DFT results

Formula & Space group & Theory & Result \\
\hline
La2Zn4GaGe3 & P-4m2 & r2SCAN meta-GGA & Ga 4s electron count per atom (filled states) 1.4; occupied Ga 4s band centre relative to E$_F$ -6.53 eV; Ga 4p electron count per atom (filled states) 2.5; occupied Ga 4p band centre relative to E$_F$ -3.33 eV; Ge 4s electron count per atom (filled states) 1.5; occupied Ge 4s band centre relative to E$_F$ -9.20 eV \\
fergusonite dysprosium orthoniobate & - & r2SCAN meta-GGA & G-modulus 64.6 GPa; Young's modulus E 170 GPa; Poisson's ratio (μ) 0.32; calculated density 7.21 g/cc; modulus of hydrostatic compression 153 GPa; elastic anisotropy (universal index) 0.79 \\